ZrTeSe [P1], P1 configuration, 54% heteroatomic pairs
functional: PBEsol
energy of formation: -1.04 eV/atom

ordered In0.5Ga0.5AlO3 [Cm, No. 8]
functional: r2SCAN
energy of formation: -2.52 eV/atom

SrCaCu2As2 [P-3m1]
functional: PET-OMAD-S (machine-learned potential)
energy of formation: -0.82 eV/atom

HHgOF [Pmn2<sub>1</sub>]
functional: SevenNet-0 (machine-learned potential)
energy of formation: -1.04 eV/atom